Computed values

r²SCAN+rVV10 predicts that a C atom (in C7H20HfN3; bonded to 3 H and N; one of 3 alike) of the adsorbed product of the step O-Hf(NEtMe)3* + MeNH2 → O-Hf(NHMe)(NEtMe)2* + HNEtMe (earlier: Hf(NEtMe)4 binds at O-H and loses NEtMe as HNEtMe) on α-cristobalite SiO2(101) with 4.9 single silanols per nm² (coverage 0.61 per nm²) (remark: the product may have lower forms) has a shortest C-H bond distance of 1.09 Å, a longest C–H bond length of 1.10 Å, a C-N bond distance of 1.47 Å and a height relative to the topmost heavy atom of the surface before adsorption of 1.3 Å.